Calculated properties

optB88-vdW run on La2CoNiO6 (R-3) finished: density of states within about 0.4 eV of the Fermi level = 0.550 states/eV per atom, spin polarisation near the Fermi level = -36.81 %, largest spin moment on one atom = 0.970 μB
BEEF-vdW run on VNi6In (P4/mmm) finished: volume = 12 Å³ per atom
rev-vdW-DF2 run on Sr2CaGaN3 (P4/mmm) finished: lowest optical phonon at the zone centre (negative if imaginary) = 87.04 cm⁻¹
HSE06 run on BaRh2GeAs (Fmm2) finished: volume = 21 Å³ per atom
PBEsol run on KNaTiF6 (P312), +1% biaxial strain in the (10-10) plane finished: volume = 17 Å³ per atom
r2SCAN run on VTiGe4 (C2/m) finished: lowest optical phonon at the zone centre (negative if imaginary) = 113.6 cm⁻¹
HISS run on YMgB4 (P6/mmm), 1 + 1 superlattice finished: calculated band gap = 0.0 eV
r2SCAN run on Mg3PtSi3Ge2 (P-62m) finished: density of states within about 0.2 eV of the Fermi level = 0.282 states/eV per atom
SCAN run on Cu2CdSiSe4 (I-42m) (remark: doubtful: it includes the strain energy of another functional's geometry) finished: formation energy = -0.4 eV per atom
GW (G0W0@PBEsol) run on ordered GaTe0.5S0.5 (P-3m1), +4.5% shear strain between [1-100] and [0001] finished: calculated band gap = 1.5 eV
PET-OMat-S (machine-learned potential) run on TiV5Sn2 (P-4m2) finished: formation energy = -0.1 eV per atom
EAM (force field) run on Cu3AuAg8 (C2/m) finished: volume = 16 Å³ per atom
r2SCAN run on TiCo7 (Fm-3m) (remark: doubtful) finished: formation energy = -0.1 eV per atom
PET-MAD-S 1.6 (machine-learned potential) run on Be2Zn3S3Te2 (R3m) finished: volume = 21 Å³ per atom
PBEsol run on Fe2PtPd (P4/mmm) finished: density of states within about 0.2 eV of the Fermi level = 0.659 states/eV per atom, mean Fermi velocity = 4.573 10⁵ m/s, spin polarisation near the Fermi level = -41.88 %, shear modulus (Hill average) = 99.02 GPa, Young's modulus (Hill average) = 257.5 GPa, elastic constant C11 = 288.2 GPa
r2SCAN run on LuCuSi (P63mc), +3% biaxial strain in the (0001) plane, other dimensions held finished: mean distance to the nearest neighbour = 2.609 Å, shortest distance from Si to its first shell of neighbours = 2.486 Å, longest distance from Si to its first shell of neighbours = 2.486 Å
SCAN0 run on LiNbO3-type ZnGeO3 (R3c) finished: calculated smallest direct gap = 4.762 eV
HSE06 run on CuCdAlS3 (Cm) finished: mean electron effective mass = 0.22 electron masses
PET-OMat-S (machine-learned potential) run on NbPd2 (Immm), -3% biaxial strain in the (100) plane finished: lowest optical phonon at the zone centre (negative if imaginary) = 139.3 cm⁻¹
PBEsol run on Lu2B (R-3m), on the lattice of Gd2B finished: mean distance to the nearest neighbour = 2.522 Å, mean distance from the Lu site to its 3 nearest neighbours = 2.522 Å
DD-r²SCANH run on SnZrCl6 (R-3), +1.6% uniaxial strain along [0001] finished: calculated band gap = 4.1 eV
PET-OMat-S (machine-learned potential) run on Nb4CN (C2/m) finished: shear modulus (Hill average) = 89.24 GPa, Young's modulus (Hill average) = 234.6 GPa, Poisson's ratio (Hill average) = 0.315, longitudinal speed of sound in a polycrystal = 6.516 km/s, transverse speed of sound in a polycrystal = 3.388 km/s, elastic Debye temperature = 466.6 K
PET-OMat-S (machine-learned potential) run on InGa2P3 (I-4m2), -3% biaxial strain in the (001) plane finished: volume = 22 Å³ per atom
PET-MAD-S 1.6 (machine-learned potential) run on HgTe (F-43m), -1.5% uniaxial strain along [110] finished: mean lattice thermal conductivity at 300 K = 1.316 W/(m K), mean lattice thermal conductivity at 300 K with a single isotope of each element = 1.320 W/(m K) [observed: HgTe (F-43m): thermal conductivity = 2 W/(m K) (298 K, undoped)]
PBEsol run on MgZn2WP4 (I-42m) (remark: without LO-TO splitting) finished: highest zone-center phonon frequency = 427 cm⁻¹
OFR2 run on CuIn2SnBi (P3m1) finished: volume = 25 Å³ per atom
HSE06 run on HfZrCu (P4/mmm) finished: calculated band gap = 0.0 eV
r2SCAN run on Hg4ZnS5 (I-4m2) finished: lowest optical phonon at the zone centre (negative if imaginary) = 13.81 cm⁻¹
optB88-vdW run on TaVNbRu (P4mm) finished: volume = 16 Å³ per atom
PET-OMat-S (machine-learned potential) run on ZnFeSb (P4/nmm) finished: volume = 17 Å³ per atom
BEEF-vdW run on Hf3CO2 (I4/mmm), on the lattice of Hf3CN2 finished: density of states within about 0.2 eV of the Fermi level = 0.362 states/eV per atom
TASK run on Ag2HfI6 (R-3) (remark: doubtful) finished: mean electron effective mass = 1.08 electron masses